According to r2SCAN meta-GGA, Y6Mg23 (Fm-3m) has a permittivity at 633 nm (ε1) of -8.5 and a permittivity at 633 nm (ε2) of 20.
At the r2SCAN meta-GGA level, Chevrel-phase BiMo<sub>6</sub>Se<sub>8</sub> shows an electrons per atom (filled shells, Bi 6s) of 2.0, a band centre from the Fermi level (filled shells, Bi 6s) of -11.27 eV, an electrons per atom (filled shells, Bi 6p) of 2.3, an electrons per atom (filled shells, Mo 4d) of 5.2, a band centre from the Fermi level (filled shells, Mo 4d) of -2.43 eV and an electrons per atom (filled shells, Se 4p) of 4.4.
At the HSE06 hybrid DFT level, AlCsGeO<sub>4</sub> (Imm2) shows a calculated least direct gap of 5.67 eV and a calculated band gap with spin-orbit coupling of 5.65 eV.
At the r2SCAN meta-GGA level, Fe<sub>3</sub>AuO (iron gold oxide) (Cmcm) shows a volume of 12.5 Å³/atom.